First-principles data

r²SCAN run on tantalum in Im-3m, fully relaxed (123)[-1-11] shear deformation (remark: past the first instability in r2SCAN) finished: length of the most stretched Ta–Ta bond at 17.5% shear strain = 3.600 Å, length of the most stretched Ta–Ta bond at 19.8% shear strain = 3.641 Å, length of the most stretched Ta–Ta bond at 21% shear strain = 3.665 Å, length of the most stretched Ta–Ta bond at 22.8% shear strain = 3.698 Å, length of the most stretched Ta–Ta bond at 24.5% shear strain = 3.732 Å